When Ge1 Ir3 Ni3 Si5 [Pmm2] is calculated with revTPSS, the density of states N(E) averaged over approximately EF ± 0.4 eV is 0.311 states/eV per atom. When Nb2TiSiC4 [P3m1] is calculated with hybrid DFT (HSE06), the density of states N(E) averaged over approximately EF ± 0.4 eV is 0.311 states/eV per atom. When manganese replacing titanium (MnTi) in C3 Ga1 Nb2 Ti2 [P6_3/mmc] (25% Mn substitution) is calculated with hybrid DFT (HSE06), the density of states N(E) averaged over approximately EF ± 0.4 eV is 0.283 states/eV per atom, the spin polarisation of the electronic states near the Fermi level is -4.17 %, the net μ_spin per cell is 4.201 μB and the largest local magnetic moment (spin contribution) is 3.814 μB. When aluminum replacing magnesium (AlMg) (next to 2 Ag, 1 Au, 5 La and 4 Mg) in Ag1 Au1 La2 Mg4 [Amm2] (site fraction 1/16) is calculated with hybrid DFT (HSE06), the density of states N(E) averaged over approximately EF ± 0.4 eV is 0.503 states/eV per atom. We ran hybrid DFT (HSE06) on a neutral vacancy on the nickel sublattice (VNi) (site 1 of 2) in G-phase Ti6Ni7Al16 (29-atom supercell) and found that its density of states N(E) averaged over approximately EF ± 0.4 eV is 0.336 states/eV per atom. When Ag2 Au1 In1 [Fm-3m] is calculated with DFT-PBEsol, the density of states N(E) averaged over approximately EF ± 0.4 eV is 0.266 states/eV per atom. When tantalum replacing tungsten (TaW) (site 1 of 2) in Mo1 S8 Sn1 W2 [Pmm2] (site fraction 1/4) is calculated with DFT (LDA), the density of states N(E) averaged over approximately EF ± 0.4 eV is 0.319 states/eV per atom. We ran DFT (r2SCAN) on Cd substituting for Ga (site 7 of 7) in Ga7AlN5As3 [P1] (1 in 14) and found that its density of states N(E) averaged over approximately EF ± 0.4 eV is 0.068 states/eV per atom. We ran DFT-PBEsol on Fe2 Mn5 [C2/c] and found that its density of states N(E) averaged over approximately EF ± 0.4 eV is 1.222 states/eV per atom. When a neutral gallium antisite on the silver site (GaAg) (site 2 of 4) in Ag5 Ga3 Sr2 [P-4m2] (30-atom supercell) is calculated with DFT (r2SCAN), the density of states N(E) averaged over approximately EF ± 0.4 eV is 0.371 states/eV per atom. When La1 Li3 Y2 [P4/mmm] is calculated with DFT (r2SCAN), the density of states N(E) averaged over approximately EF ± 0.4 eV is 1.187 states/eV per atom. We ran DFT (r2SCAN) on Ga4 Hf3 Mg4 Rh4 Zr1 [P-43m] and found that its density of states N(E) averaged over approximately EF ± 0.4 eV is 0.420 states/eV per atom and its mixing energy relative to MgHfRhGa and MgZrRhGa in the F-43m structure is -0.520 meV/atom. When a neutral vacancy on the silver sublattice (VAg) (site 4 of 5) in Ag5 In3 [P3m1] (32-atom supercell) is calculated with hybrid DFT (HSE06), the density of states N(E) averaged over approximately EF ± 0.4 eV is 0.287 states/eV per atom. When a neutral Al interstitial in Sr2Pt2GaAl [C2/c] (24-atom cell) is calculated with DFT (r2SCAN), the density of states N(E) averaged over approximately EF ± 0.4 eV is 0.504 states/eV per atom. When a neutral As vacancy (8-fold site) in Sr2Ag4SbAs3 [P-4m2] (30-atom cell) is calculated with DFT-PBEsol, the density of states N(E) averaged over approximately EF ± 0.4 eV is 0.239 states/eV per atom. When cadmium replacing scandium (CdSc) in As1 Mn1 O1 Sc1 [P4/nmm] (site fraction 1/8) is calculated with DFT-PBEsol, the density of states N(E) averaged over approximately EF ± 0.4 eV is 0.396 states/eV per atom, the spin polarisation of the electronic states near the Fermi level is -39.20 %, the net μ_spin per cell is 13.16 μB and the largest local magnetic moment (spin contribution) is 1.851 μB.